Calculated properties

According to r2SCAN+D3(BJ), Rb₂HfClBr₅ (I4mm, no. 107) has a cell volume per atom of 32.5 Å^3/atom.